{"compound": "Mo2SSe2Te", "space_group": "P3m1, No. 156", "system": "(0001) in-plane biaxial strain of +1%", "method": "rev-vdW-DF2", "mean electron mass [m_e]": 0.66}
{"compound": "CaHgOS", "space_group": "P63mc", "method": "PBEsol", "mean electron mass [m_e]": 0.17}
{"compound": "AlInGaScO6", "space_group": "Cm, No. 8", "method": "PBEsol", "mean electron mass [m_e]": 0.33}
{"compound": "AlB3N4", "space_group": "Imm2", "system": "at 6 GPa", "method": "PBE+D4", "remark": "doubtful", "mean electron mass [m_e]": 0.74}
{"compound": "CdSe (cadmium selenide)", "space_group": "P6_3mc, No. 186", "expt.": "CdSe (phase not stated): electron mass 0.13 m_e (4 K)", "method": "PBEsol", "mean electron mass [m_e]": 0.05}
{"compound": "KAlMo2O8 (potassium aluminum molybdate)", "space_group": "P-3m1, No. 164", "system": "(0001) in-plane biaxial strain of -2.4%", "method": "LDA", "remark": "doubtful", "mean electron mass [m_e]": 3.13}
{"compound": "MgZn2O3", "space_group": "Cm", "system": "-1% uniaxial strain along [010]", "method": "PBE", "mean electron mass [m_e]": 0.22}
{"compound": "TaLaBa2O6", "space_group": "C2/m, No. 12", "system": "(001) in-plane biaxial strain of +1%", "method": "RPBE", "remark": "doubtful", "mean electron mass [m_e]": 0.79}
{"compound": "Y2Zr2O7 (yttrium zirconate)", "space_group": "Fd-3m, No. 227", "system": "(001) in-plane biaxial strain of -0.8%", "method": "r²SCAN+rVV10", "mean electron mass [m_e]": 0.75}
{"compound": "GeHf3O8", "space_group": "C2, No. 5", "system": "[001]–[010] shear strain: +2.25%", "method": "WC", "mean electron mass [m_e]": 0.80}
{"compound": "ScGe2SbS5", "system": "ultrathin sheet", "method": "AM05", "remark": "doubtful: the result may have an error that comes from the set-up or the analysis", "mean electron mass [m_e]": 1.35}
{"compound": "Hf2Zr3O10", "space_group": "R-3m", "system": "at 10 GPa", "method": "PBE", "mean electron mass [m_e]": 0.97}
{"compound": "Al2LaYO6", "space_group": "P2_1/c, No. 14", "method": "r2SCAN", "mean electron mass [m_e]": 0.51}
{"compound": "TiZr2HfO8", "space_group": "P2, No. 3", "method": "PBEsol+U", "mean electron mass [m_e]": 0.80}
{"compound": "LaLuO3", "space_group": "P3m1", "method": "PBEsol", "remark": "doubtful", "mean electron mass [m_e]": 0.95}
{"compound": "demicheleite-(Cl) (bismuth sulfide chloride)", "system": "uniaxial [010] strain of -4.5%, laterally clamped", "method": "PBE+D3(BJ)", "mean electron mass [m_e]": 0.78}
{"compound": "AlGaInP3", "space_group": "Cm, No. 8", "system": "(100) in-plane biaxial strain of +0.75%", "method": "r2SCAN", "remark": "doubtful", "mean electron mass [m_e]": 0.14}
{"compound": "Ba4GeSeTe4", "space_group": "R3m, No. 160", "method": "PW91", "mean electron mass [m_e]": 0.35}
{"compound": "Ba3AsPO8", "space_group": "R3m, No. 160", "system": "uniaxial [0001] strain of +4.5%, laterally clamped", "method": "PBE", "mean electron mass [m_e]": 0.49}
{"compound": "PbCl2 (lead dichloride)", "space_group": "P4_2/mnm, No. 136", "method": "LDA", "mean electron mass [m_e]": 0.59}
{"compound": "CuPt-ordered GaInP2", "system": "(0001) in-plane biaxial strain of +3%", "expt.": "GaInP2 (partially ordered, R3m): electron mass 0.08 m_e (film, from linear shift of interface free-electron to acceptor line in GaAs/GaInP2 heterostructure, magneto-photoluminescence)", "method": "PBE+D3(BJ)", "mean electron mass [m_e]": 0.08}
{"compound": "Sn3Si3N8", "space_group": "Pm, No. 6", "system": "(010) in-plane biaxial strain of +2.4%, no out-of-plane cell relaxation", "method": "LDA", "mean electron mass [m_e]": 0.29}
{"compound": "YLaNa2O4", "space_group": "C2/m, No. 12", "system": "-2% axial strain in the [100] direction", "method": "r2SCAN", "remark": "doubtful", "mean electron mass [m_e]": 1.10}
{"compound": "BiNa2SbO6", "space_group": "R3, No. 146", "system": "(0001) in-plane biaxial strain of -0.5%", "method": "PBE", "mean electron mass [m_e]": 0.43}
{"compound": "TiSiO4 (titanium orthosilicate)", "space_group": "P-3m1, No. 164", "system": "under 8 GPa pressure", "method": "PBE", "mean electron mass [m_e]": 1.25}
{"compound": "Pb3ZrHf2O9", "space_group": "P-3m1", "method": "PBE", "mean electron mass [m_e]": 0.28}
{"compound": "Hf3S5Se", "space_group": "P3m1, No. 156", "method": "r²SCAN+rVV10", "mean electron mass [m_e]": 0.60}
{"compound": "Sn2GeSi3N8", "space_group": "Pm, No. 6", "method": "PBEsol", "mean electron mass [m_e]": 0.33}
{"compound": "LaAlO3", "space_group": "Imma", "system": "at 3 GPa", "method": "PBE", "mean electron mass [m_e]": 0.63}
{"compound": "YAgCs2Cl6", "space_group": "Fm-3m, No. 225", "method": "LDA", "mean electron mass [m_e]": 0.36}
{"compound": "SnHfS4", "space_group": "P-3m1, No. 164", "system": "-1.6% axial strain in the [11-20] direction", "method": "optB88-vdW", "remark": "doubtful", "mean electron mass [m_e]": 0.45}
{"compound": "GeSe (germanium monoselenide)", "system": "ultrathin sheet", "method": "rev-vdW-DF2", "remark": "doubtful", "mean electron mass [m_e]": 0.20}